[r2SCAN+rVV10] lithium- and scandium-codoped wurtzite ZnO, with 4.17% and 4.17% of cation sites occupied, respectively, zero stress, one Zn44Li2Sc2O48 special quasirandom structure (SQS), single-domain (remark: this method missed its lab check): piezoelectric constant d33 = 15.2 pm/V, piezoelectric constant d31 = -7.3 pm/V, piezoelectric constant d15 = -14.0 pm/V, piezoelectric constant d33,f of a clamped film (along c) = 7.08 pm/V
[r2SCAN + SOC + Boltzmann transport with a constant mean free path] Ni3Sn-type La3Al in P63/mmc, r2SCAN-relaxed structure (remark: the same calculation in r2SCAN missed its lab check; a component's sign depends on the scattering that is assumed): ordinary weak-field Hall coefficient at 295 K (negative if electron-like) (field along a) = -0.495 ×10⁻¹⁰ m³/C, ordinary weak-field Hall coefficient at 295 K (negative if electron-like) (field along c) = -2.34 ×10⁻¹⁰ m³/C, ordinary weak-field Hall coefficient at 295 K (negative if electron-like) (averaged over directions) = -1.11 ×10⁻¹⁰ m³/C
[r2SCAN] amorphous InGaZnO4 (a-InGaZnO4), O atom (bonded to 2 In and 1 Zn; 3.80 Å from the defect) at interstitial H (charge +1; as a hydroxyl; nearest metals Ga at 2.3 Å, Ga at 2.4 Å, Zn at 2.6 Å, Zn at 2.6 Å and Ga at 2.9 Å) (remark: not checked against measurements; a learned potential made the glass; without the cell's charged background, about 0.2 eV higher per unit of positive charge; with the core hole its sign may differ): initial-state O 1s binding-energy shift (relative to its element's mean in the defect-free film) = 0.36 eV, initial-state O 1s binding-energy shift (relative to the same atom without the defect) = 0.07 eV
[PBEsol] L12 scandium trialuminide, substitutional Si on the Al site (Si_Al) (remark: not checked against measurements): change in formation energy at a hydrostatic volume change of -1.5% = -32 meV, change in formation energy at a hydrostatic volume change of +1.5% = 31 meV, change in formation energy at -2% biaxial strain in the (001) plane in the most favourable orientation = -105 meV, change in formation energy at +2% biaxial strain in the (001) plane in the most favourable orientation = 36 meV, change in formation energy at -1% strain under uniaxial stress along [100] in the most favourable orientation = -21 meV, change in formation energy at +1% strain under uniaxial stress along [100] in the most favourable orientation = 0 meV
[r2SCAN+rVV10] HCl adsorbed on bare tetragonal SrTiO3(001), SrO-ended, coverage 0.83 per nm², intact (remark: the real surface's reconstruction is left out; at best metastable, as a reacted form is lower in r2SCAN+rVV10): net Bader charge on the adsorbate = -0.04 e, vacuum level shift on adsorption = -0.21 eV
[r2SCAN] amorphous oxide of In and Zn in the atomic ratio 2:1, Zn atom (bonded to 5 O; to 4 O without the defect; 2.47 Å from the defect) at interstitial H (charge -1; as a hydroxyl; nearest metals Zn at 2.5 Å, Zn at 2.6 Å, In at 2.6 Å, In at 2.6 Å and In at 2.8 Å) (remark: not checked against measurements; a learned potential made the glass; it may ionize in a larger cell; metals trap two of the electrons, and in HSE06 such forms are almost never as stable as charge +1; includes a lasting rearrangement of the glass; without the cell's charged background, about 0.2 eV higher per unit of positive charge; with the core hole its sign may differ): initial-state Zn 1s binding-energy shift (relative to its element's mean in the defect-free film) = -0.39 eV, initial-state Zn 1s binding-energy shift (relative to the same atom without the defect) = -0.41 eV
[r2SCAN+rVV10] charge-compensated W-doped monoclinic Hf0.5Zr0.5O2 (P21/c) with W on 12.5% of the metal sites and metal vacancies on 6.25% of the metal sites, no applied stress, one SQS realization with cell contents Zr14Hf12W4O64: mean static permittivity (at fixed strain) = 19.3, lowest principal static permittivity (at fixed strain) = 16.8, middle principal static permittivity (at fixed strain) = 19.9, highest principal static permittivity (at fixed strain) = 21.1
[PBEsol + Boltzmann transport with a constant mean free path] BaRhIn2 in Cmcm, after r2SCAN structural relaxation, unit cell with a < c < b (remark: the same calculation in r2SCAN missed its lab check): ordinary weak-field Hall coefficient at 295 K (negative if electron-like) (field along a) = -4.44 ×10⁻¹⁰ m³/C, ordinary weak-field Hall coefficient at 295 K (negative if electron-like) (field along b) = 2.30 ×10⁻¹⁰ m³/C, ordinary weak-field Hall coefficient at 295 K (negative if electron-like) (field along c) = 2.48 ×10⁻¹⁰ m³/C, ordinary weak-field Hall coefficient at 295 K (negative if electron-like) (averaged over directions) = 0.115 ×10⁻¹⁰ m³/C
[r2SCAN] amorphous In-Ga-Zn oxide (In:Ga:Zn = 1:3:2), Ga atom (neighbours O at 1.89, 1.97, 1.97 and 2.06 Å; H at 1.64 Å; nearest metal Ga at 3.02 Å; 1.64 Å from the defect) at interstitial H (charge -1; as H on metal; nearest metals Ga at 1.6 Å, Zn at 1.8 Å, Ga at 3.0 Å, Ga at 3.3 Å and Zn at 3.4 Å) (remark: not checked against measurements; a learned potential made the glass; usually not the lowest form at this charge; without the cell's charged background, about 0.2 eV higher per unit of positive charge; with the core hole its sign may differ): initial-state Ga 1s binding-energy shift (relative to its element's mean in the defect-free film) = -0.02 eV, initial-state Ga 1s binding-energy shift (relative to the same atom without the defect) = -0.46 eV
[r2SCAN+rVV10] α-cristobalite SiO2(101) at a single-silanol coverage of 4.9 groups/nm², etch step (*O)3Zr(OH) + HF(g) + H2O(g) → (*O)3ZrF + H2O(g) + H2O(g) (HF replacing OH, with H2O as the proton's relay; Zr in place of the reacting Si atom), periodic slab with a lateral area of 1.63 nm² (remark: not checked against measurements; a lower adsorbed state, with the proton already passed, may exist): co-adsorption energy of both molecules before reaction (negative if bound) = -1.45 eV
[RPBE ΔSCF on r2SCAN+rVV10 geometries] uncovered (111) face of iridium, Cl atom (in Cl2Ti; bonded to Ti) of the adsorbed product of the step TiCl3* → TiCl2* + Cl* (earlier: TiCl4 dissociates at its bond to Cl), at a coverage of 0.98/nm² (remark: its lab check passed, but had no case like this; the product may have lower forms): core-level Cl 2p3/2 binding energy (from the Fermi level, calibrated to one measured line) = 198.06 eV
[scalar-relativistic MP2] an isolated pair of neutral P atoms, lowest electronic state found, relative to the separate atoms (remark: not checked against measurements): interaction energy (0.4 Å apart) = 1110.0 eV, interaction energy (0.45 Å apart) = 812.7 eV, interaction energy (0.5 Å apart) = 598.4 eV, interaction energy (0.6 Å apart) = 342.7 eV, interaction energy (0.7 Å apart) = 210.7 eV, interaction energy (0.8 Å apart) = 136.8 eV
[optB88-vdW//rev-vdW-DF2] the reaction CHCHCHCHC* → CHCHCHCH* + C* on Si-terminated C54-TiSi2(111) (remark: not checked against measurements; the surface itself rearranges): reaction energy (each species adsorbed separately) = 0.24 eV
[PBEsol] anatase TiO2 with 1 Ba for Ti and 1 O vacancy in 8 formula units, lowest arrangement found, stress-free, space group P1, the ideal anatase cell's axes a ≤ b (remark: the same calculation in r2SCAN+rVV10 missed its lab check; the anatase cell is probably only metastable; the anatase cell is partly reconstructed; functionals give different space groups; the cell is polar, so this may be a frozen ferroelectric's response): soft-mode frequency along a = 45 cm-1, soft-mode frequency along b = 75 cm-1, soft-mode frequency along c = 331 cm-1, soft-mode share of the ionic permittivity along a = 0.85, soft-mode share of the ionic permittivity along b = 0.12, soft-mode share of the ionic permittivity along c = 0.21
[LAK on r2SCAN geometries] non-crystalline In–Ga–Zn oxide with [In]:[Ga]:[Zn] = 1:2:1, Ga atom (bonded to 4 O; 3.90 Å from the defect) at an O vacancy (charge +2; the missing O was bonded to 2 Ga and 1 Zn; nearest metals Zn at 2.2 Å, Ga at 2.3 Å, Ga at 2.6 Å, Zn at 3.3 Å and Zn at 3.5 Å) (remark: such values missed their lab check; a learned potential made the glass; the sign means little, as η is near 1): quadrupole coupling C_Q of ⁷¹Ga = -13.5 MHz
[r2SCAN+rVV10] P-for-Se substitution in a freestanding 2H-phase WSe2 monolayer: most stable charge with Fermi level in mid gap = -1 e